DFT results

- surface reaction CH2C(C)O(ads) + O(ads) → CHC(C)O(ads) + OH(ads) on Mo(321): rev-vdW-DF2 (remark: not checked against measurements) ΔEr (each adsorbed species calculated separately) 0.31 eV
- RuO3(OH)* → RuO4* + H* on Ru(10-11): RPBE//rev-vdW-DF2 (remark: this method puts whole depositions too far uphill; a bond is so stretched that an adsorbate may be little more than its pieces) ΔEr (each adsorbed species calculated separately) -0.17 eV
- the reaction CH2NH2* → CHNH2* + H* on Si-terminated C49-TiSi2(021) (axes a < c < b): rev-vdW-DF2 (remark: not checked against measurements) ΔEr (each adsorbed species calculated separately) 0.47 eV
- amorphous SiO2 with 4.1 OH/nm², reaction O-H* + CoCp(CO)2 → O-Co(CO)2* + CpH (CoCp(CO)2 = dicarbonyl(cyclopentadienyl)cobalt), 1.45 nm² cell: r²SCAN+rVV10 (remark: not checked against measurements; one patch of a glass that a learned potential made; other bonds change too; the slab has a lower form) E(adsorbed products) − E(separated reactants) 0.50 eV, E(separated products) − E(separated reactants) 1.09 eV, desorption energy E_des of the gas-phase product 0.59 eV
- HI* + Cl* -> HCl* + I* step on the W(110) slab: rev-vdW-DF2 (remark: not checked against measurements) ΔEr (each adsorbed species calculated separately) -0.02 eV
- dissociation of adsorbed CN into C* and N* on Rh(211): r²SCAN+rVV10//rev-vdW-DF2 (remark: not checked against measurements; the slab's lower magnetic state isn't used) ΔEr (each adsorbed species calculated separately) -0.15 eV